Computed values

Task: estimate the r2SCAN+rVV10 result for the band of the O-H stretch of hydrogen-bonded OH bonded to Si (the higher in wavenumber of 2 such; one mode per cell) at the reacting site after the step Si-O-H* + HfCl4 → Si-O-HfCl3* + HCl (earlier: SiCl4 binds at O-H and loses Cl as HCl, then H2O replaces the grafted group's Cl with OH, releasing HCl (three times)) on α-cristobalite SiO2(101) with a single-silanol density of 4.9 nm⁻² (cell covering 1.6 square nanometres) (remark: such values missed their lab check in r2SCAN+rVV10; the product may have lower forms; rough for a hydrogen-bonded group).
Answer: anharmonic wavenumber ν̃_anh (Morse approximation) 3343 cm^-1